Calculated properties

At the r2SCAN on r2SCAN+rVV10 geometries level, a surface Si atom (bonded to O and 2 C, and to O of the adsorbate; 1.7 Å below the adsorbate-free surface's top heavy atom) beside reacted butanal (turned into C5H11O (with CH3 from the slab, on Si)) on a-SiO2 capped with 2.1 trimethylsiloxy and 2.1 OH groups per nm² (surface coverage 0.69 nm⁻²) (remark: one small patch, and a learned potential made the glass; the surface is metastable, as it has a lower form; other products may be lower) shows a ground-state q_Bader(Si) of 3.00 e and a q_Bader(Si) with the core hole (hole charge included) of 2.58 e. At the r2SCAN on HSE06 geometries level, Al_Hf–Y_Hf in ferroelectric orthorhombic hafnium oxide (charge -1, spin 1/2, about C1 symmetry, nucleus: Hf with 7 O at 2.06 to 2.22 Å, 3.58 Å from the atom with the most spin) (remark: this charge is never the stable one; the electron may be partly the host's own; the isotropic part lacks core polarization) shows an isotropic hyperfine coupling constant of ¹⁷⁷Hf of -10.5 MHz and an axial part (A∥ − A_iso)/2 of the ¹⁷⁷Hf hyperfine tensor of 0.23 MHz.